First-principles data

r2SCAN+rVV10 predicts that the reaction O-H* + SiH2(NEt2)2 → O-SiH2(NEt2)* + HNEt2 (first ligand exchange) on hydroxylated monoclinic ZrO2 (-111) with terminal OH, bridging OH and H2O densities of 2.3, 2.3 and 2.3 nm⁻² respectively (1.33 nm² surface cell) (remark: the saddle covers only part of the step) has a transition-state interatomic distance of the H–N bond made in the reaction of 1.02 Å, a transition-state interatomic distance of the Si–O bond made in the reaction of 1.64 Å, a d(O–H) at the TS (bond cleaved) of 3.90 Å, a d(Si–N) at the TS (bond cleaved) of 2.43 Å and a lower bound on the TS imaginary frequency of 47 cm^-1.